First-principles data

compound & symmetry & case & theory & volume [Å³/atom] \\
\hline
BaSrGeS4 & No. 11 & - & DFT (r2SCAN) & 26.8 \\
Ti7Mn2 & No. 12 & (001) biaxial strain, ε = +0.8% & OFR2 & 15.3 \\